DFT results

rev-vdW-DF2 run on inward O transport at the tetragonal MoSi2(110) surface terminated by both Mo and Si, 1.9 × 10¹⁴ O atoms/cm², migration from the most favorable site no deeper than 2.15 Å to the most favorable one 2.15–4.3 Å deep (remark: not checked against measurements; a host atom moved far off its site) finished: overall electronic energy barrier (w/o ZPVE) = 2.45 eV, zero-point energy correction to the barrier = -0.01 eV, preexponential factor A at 300 °C = 4.3e+12 s⁻¹
rev-vdW-DF2//r2SCAN+rVV10 run on fluorinated β-Ga2O3(010), with 11.6 F per nm², ligand transfer F* + SiCl2(CH3)2 → Cl* + SiFCl(CH3)2, which hands Cl to a top Ga atom (originally bonded to 3 F and 2 O), 1.37 nm² cell (remark: r2SCAN+rVV10 missed its lab check on barriers; a more strongly bound state lies off this path; the ligand ends on another atom; the surface is metastable, as it has a lower form) finished: overall activation barrier including product desorption (maximum energy increase from any state to a subsequent one) = 0.22 eV
HSE06-D3(BJ)//r2SCAN+rVV10 run on OH-terminated α-Al2O3(0001) with a bridging-OH coverage of 15.3 per nm², reaction O-H* + O-Hf(NEtMe)3* → (O)2Hf(NEtMe)2* + HNEtMe (later ligand exchange; following O-H* + Hf(NEtMe)4 → O-Hf(NEtMe)3* + HNEtMe; the grafted Hf is bonded to one O and two OH of the surface), 1.37 nm² surface cell (remark: r2SCAN+rVV10 missed its lab check on barriers; the path ends above the lowest product, and the step's own rise may be far lower) finished: effective energy barrier including the desorption step (largest climb from any state to any later state) = 0.95 eV
HSE06-D3(BJ)//r2SCAN+rVV10 with a ωB97M-V cluster correction run on α-cristobalite SiO2(101) with 4.9 NH2 per nm², etch step (*O)3Si(NH2) + HF(g) + H2O(g) → (*O)2SiF(NH2) + *OH + H2O(g) (HF breaking the Si-O back bond, with H2O as the proton's relay), 1.63 nm² cell (remark: r2SCAN+rVV10 missed its lab check on barriers; a better way to the gas may need less; a lower path may exist; the surface is metastable, as it has a lower form) finished: overall Ea (max. rise from any state to a later one, incl. desorption) = 1.70 eV
RPBE//r2SCAN+rVV10 run on fluorinated monoclinic HfO2(-111) surface at a F coverage of 18.3 nm⁻², ligand transfer F* + HBr → Br* + HF, which hands Br to a top Hf atom (originally bonded to 5 F and 3 O), 1.31 nm² surface cell (remark: r2SCAN+rVV10 missed its lab check on barriers; a higher saddle may lie on the way; a lower path may exist; a surface atom is also pulled from its site; other bonds change too; the product has a lower form; the saddle covers only part of the step; the starting site has a lower form; the surface is metastable, as it has a lower form) finished: overall activation barrier including product desorption (maximum energy increase from any state to a subsequent one) = 0.28 eV
BEEF-vdW on rescaled rev-vdW-DF2 geometries run on in-diffusion of Cl at Ni-terminated δ-Ni2Si(100), axes b < a < c, 1.9 Cl atoms/nm², from its most stable site on the surface to that 2.15 to 4.3 Å deep (remark: not checked against measurements; a whole plane shifted sideways, so it may depend on the slab's size; the saddle leads to a state with a displaced host atom) finished: overall electronic energy barrier (w/o ZPVE) = 7.52 eV
RPBE on rescaled rev-vdW-DF2 geometries run on outward diffusion of N at the Rh(100) surface, the most weakly bound atom of an adsorbed layer of 10.4 N atoms/nm² (6 per cell), with the others left on the surface, from its most stable site up to 2.15 Å deep to that on the surface (remark: not checked against measurements; a whole plane shifted sideways, so it may depend on the slab's size; metastable, as a structure with one of the layer's atoms under the surface lies lower; a lower route may have been missed) finished: overall electronic energy barrier (w/o ZPVE) = 0.34 eV
rev-vdW-DF2//r2SCAN+rVV10 run on LaF3(0001) slab, ligand transfer F* + SiBr(CH3)3 → Br* + SiF(CH3)3, which hands Br to a top La atom (originally bonded to 9 F), 1.33 nm² surface cell (remark: r2SCAN+rVV10 missed its lab check on barriers; a more strongly bound state lies off this path; includes a rearrangement after desorption) finished: overall activation barrier including product desorption (maximum energy increase from any state to a subsequent one) = 0.77 eV